DFT results

We ran r²SCAN+rVV10 on single K atom on freestanding monolayer 1H-WSe2 with one W and three adjacent Se atoms removed from the upper face (deposited from above, final relaxed position, 77 atoms in the periodic sheet) and found that its highest occupied eigenvalue aligned to the electrostatic vacuum potential on the atom's side is -4.30 eV and its energy of the lowest unoccupied state referenced to the atom-side vacuum level is -3.89 eV. When the reaction SiCl3CH3(g) → SiCl2CH3* + Cl* (dissociative adsorption; SiCl2CH3 goes to the C atom and Cl to the Si atom) at an atom of a step's edge and the lower terrace's nearest (bare C and bare Si) on otherwise hydrogen-terminated 4H-SiC(0001) surface with steps one bilayer high (2.62 nm² surface cell) is calculated with r²SCAN+rVV10, the d(Si–C) at the TS (bond formed) is 3.23 Å, the d(Cl–Si) at the TS (bond formed) is 2.29 Å, the R(Si-Cl) in the transition-state geometry, bond broken is 2.24 Å and the lower bound on the imaginary vibrational wavenumber of the transition state is 78 cm⁻¹. We ran r2SCAN meta-GGA on an O atom (bonded to 3 In; to 4 In without the defect; 3.66 Å from the defect) at an O vacancy (charge 0; the missing O was bonded to 4 In; nearest metals In at 1.7 Å, In at 2.3 Å, In at 2.6 Å, In at 2.7 Å and Ga at 3.4 Å) in amorphous multicomponent oxide with In, Ga and Zn cations in a mole ratio of 10:1:1 (remark: such values missed their lab check; a learned potential made the glass; it may ionize in a larger cell) and found that its oxygen-17 quadrupolar coupling C_Q is -3.24 MHz and its EFG asymmetry parameter η is 0.87. We ran HSE06-D3(BJ)//r²SCAN+rVV10 on the reaction O-H* + Hf(NEtMe)4 → O-Hf(NEtMe)3* + HNEtMe (first ligand exchange) on hydroxylated monoclinic ZrO2(001), with 7.5 bridging OH per nm² (1.07 nm² supercell) (remark: r2SCAN+rVV10 missed its lab check on barriers; crowded by its periodic images) and found that its transition-state energy above the adsorbed reactants is 0.06 eV, its barrier height measured from the separated reactants is -2.43 eV and its ΔE‡_rev (adsorbed products → TS) is 0.26 eV. When intact adsorbed TaCl5 on Ir(111) with a quarter monolayer of O adsorbed at fcc hollows in a (2×2) pattern (at a coverage of 0.98/nm²) is calculated with r²SCAN on r²SCAN+rVV10 geometries (remark: at best metastable, as a reacted form is lower; a bond of the surface opens), the WF after adsorption is 6.41 eV. When a 3-layer stack of α-In2Se3 (fourfold side down) in AbBcA BcCaB CaAbC stacking (site letters run upward through the stack, cations lowercase and anions uppercase) is calculated with rev-vdW-DF2 (remark: not checked against measurements; rough, as the gap is nearly or fully closed), the difference in mean electrostatic potential at the atomic sites (layer 2 minus layer 1, counted from the bottom) is -647.9 mV and the difference in mean electrostatic potential at the atomic sites (layer 3 minus layer 2, counted from the bottom) is -612.0 mV. We ran r²SCAN molecular dynamics on the recoil ejection of SiCl from the surface of Si(111), with one H on each top Si atom, then modified (H replaced by Cl: 2.6 per nm²) (kick along the outward normal to the group SiCl as a whole, which has 3 Si-Si bonds to the surface and whose Si lies 2.08 Å below the highest atom, 1.15 nm² cell at 0 K) (remark: this method missed its lab check on differences between elements' cohesive energies; the threshold for a recoil of one of its atoms alone could be quite different) and found that its minimum recoil energy for ejection is 9.15 eV and its threshold recoil energy as a multiple of the removal energy without relaxation is 1.46. We ran r²SCAN+rVV10 on Si-doped, O-deficient polar orthorhombic Pca2_1 ZrO2 with Si on 6.25% of cation sites and uncompensated vacancies on 3.12% of O sites (0 GPa, Zr30Si2O62 quasirandom supercell, single configuration, single domain, 1-axis on the long axis, 3-axis on the polarization vector as defined from cubic fluorite) (remark: not checked against measurements) and found that its e33 is -1.32 C/m², its e31 is -1.13 C/m², its e32 is -1.15 C/m², its e15 is -0.11 C/m² and its e24 is 0.73 C/m². When C_O–N_O in bixbyite In2O3 (charge +3, C1 symmetry, local vibrational mode: the 7th highest of 7, in a phonon gap) is calculated with r2SCAN meta-GGA (remark: its lab check passed, but had no case like this), the ν_harm(¹⁵N) − ν_harm(¹⁴N) for isotopic substitution of the defect N is -1.8 cm⁻¹ and the harmonic isotopic shift Δν relative to ¹²C on ¹³C labeling of the defect's C atom is -0.5 cm⁻¹. We ran r²SCAN+rVV10 on the band of the Si-C stretch of CH3 bonded to Si (mixed with the rock of CH3 bonded to Si; bend of NH bonded to two Si; one mode per cell) at the reacting site after the step N-H* + SiMe3Cl → N-SiMe3* + HCl on β-Si3N4(0001) with NH2 and NH coverages of 6.0 and 6.0 nm⁻² (cell area 1.5 nm²) (remark: the product may have lower forms) and found that its average length of the stretching bonds is 1.872 Å and its Cartesian spring constant between the bonded atoms along the internuclear axis is 14.4 eV/Å². We ran a collision-limit estimate on CCSD(T)//PBE0-D3(BJ) on the gas-phase reaction Co(acac)(C2H4)2 → Co(acac)(C2H4) + C2H4 (acac: acetylacetonato) (remark: not checked against measurements; a ground state's spin is unsure; at the collision or kT/h limit) and found that its common logarithm of an upper bound on the high-pressure-limit rate constant in s⁻¹ at 400 °C is 13.1. We ran r2SCAN meta-GGA on a Ga atom (bonded to 4 O at 1.85 to 1.88 Å) in low-density a-InGaZnO4 (ρ = 5.24 g/cm³) (no defects, quench #8) (remark: such values missed their lab check; a learned potential made the glass) and found that its ⁷¹Ga quadrupolar coupling constant C_Q is -6.8 MHz and its EFG asymmetry parameter η is 0.14.